- InAl2N3 (#156), neutral Al vacancy (site 3 of 4), 36-atom cell, from the pure elements: PET-OMat-S (machine-learned potential) defect formation energy 8.00 eV
- antifluorite Li2Se, neutral Se vacancy, 48-atom cell, Se-rich: PBE+D3(BJ) (remark: doubtful: it includes the strain energy of another functional's geometry) defect formation energy 4.84 eV
- PdPt3S4 (#69), neutral S vacancy, 24-atom cell, from the pure elements: LDA (remark: doubtful: it includes the strain energy of another functional's geometry) defect formation energy 4.41 eV
- KLaTi2O6 (#123), neutral K vacancy, 40-atom cell, from the pure elements: LDA defect formation energy 4.63 eV
- In6P5As (#21), neutral P vacancy (site 1 of 3), 24-atom cell, from the pure elements: LDA (remark: doubtful: it includes the strain energy of another functional's geometry) defect formation energy 2.62 eV
- anticotunnite Rb2S, neutral S vacancy, 24-atom cell, S-rich: PBEsol defect formation energy 3.82 eV
- Ga5Al2As7 (#8), neutral As vacancy (site 2 of 7), 42-atom cell, from the pure elements: PBEsol defect formation energy 3.09 eV
- ScAl2N3 (#71), neutral H interstitial, 30-atom cell, from the pure elements: MACE-MPA-0 (machine-learned potential) defect formation energy 1.21 eV
- ZrSiC2 (#156), neutral antisite Zr on the Si sublattice (site 1 of 3), 36-atom cell, from the pure elements: r²SCAN+rVV10 (remark: doubtful: it includes the strain energy of another functional's geometry) defect formation energy -1.19 eV
- Zr4C3N (#221), neutral antisite C on the N sublattice, 32-atom cell, from the pure elements: PBE defect formation energy 1.86 eV
- SiGe2N4 (#11), neutral Si vacancy, 28-atom cell, from the pure elements: PBE (remark: doubtful: it includes the strain energy of another functional's geometry) defect formation energy 10.84 eV
- CaPd2As2 (#139), neutral antisite As on the Ca sublattice, 25-atom cell, from the pure elements: PBEsol defect formation energy 3.66 eV
- Ti4Si3Ge (#10), neutral Ti vacancy (site 2 of 2), 32-atom cell, from the pure elements: PBEsol defect formation energy 1.85 eV
- Zr2As3Se (P4mm), neutral H interstitial, 24-atom cell, from the pure elements: PBEsol defect formation energy 0.84 eV
- MgZnO2 (#166), neutral antisite Mg on the Zn sublattice, 32-atom cell, from the pure elements: r²SCAN+D3(BJ) (remark: doubtful: it includes the strain energy of another functional's geometry) defect formation energy -3.01 eV
- CuPt-ordered Ga2PAs (#160), neutral Cu interstitial, 28-atom cell, from the pure elements: SCAN (remark: doubtful: it includes the strain energy of another functional's geometry) defect formation energy 2.40 eV